Simulation summary

At the DFT (PBEsol) level, MoRh2 in Cmcm, no. 63 shows a mean atomic volume of 14.0 Å³/atom.
According to WC, Ca5Se4Te in I4/m, no. 87 has a mean atomic volume of 26.6 Å³/atom.
According to r²SCAN+rVV10, HgSn4SeTe4 in I4mm, no. 107 has a mean atomic volume of 30.1 Å³/atom.
At the HSEsol level, Al5P2Sb3 in I-4m2, no. 119 shows a mean atomic volume of 25.0 Å³/atom.